Computed values

We ran DFT (PBEsol) on Ba4Zn5Bi (space group C2/m) (remark: doubtful: the cell and its end members may not have kept one structure) and found that its excess enthalpy over a mechanical mixture of Immm Ba2Zn3 and Immm Ba2Bi3 is 16.87 meV atom⁻¹.